Computed values

| Formula | Space group | Case | Theory | Volume per atom [Å³ per atom] |
|---|---|---|---|---|
| ordered Ge0.25Si0.75 | #44 | - | DFT (PBEsol) | 20.7 |
| Ti2TaAlC2 | P63/mmc | -2.4% biaxial strain in the (0001) plane | PET-OMat-S (machine-learned potential) | 12.6 |